Simulation summary

At the rev-vdW-DF2 level, Ru(Me-amd)2(CO)2 adsorbed on Ru(10-15) precovered with 23.6 B per nm² (1.69 nm² cell, Me-amd: N,N'-dimethylacetamidinate) (remark: the search may have missed a lower arrangement of the layer) shows a longest Ru-C bond length within the adsorbate of 1.90 Å and a longest C-O bond length within the adsorbate of 1.33 Å.